Calculated properties

bare W(110), triethylaluminium adsorbed on a full inhibitor layer of aniline (bound by aniline → C6H6N* + ½ H2; 2.7 per nm²), 1.48 nm² cell; r2SCAN+rVV10; minimum interatomic distance between Al of the adsorbed molecule and N of the inhibitor layer: 2.06 Å; elevation of the precursor's Al above the highest non-hydrogen atom of the undisturbed layer: -0.4 Å; net Bader charge on the adsorbed molecule: 0.00 e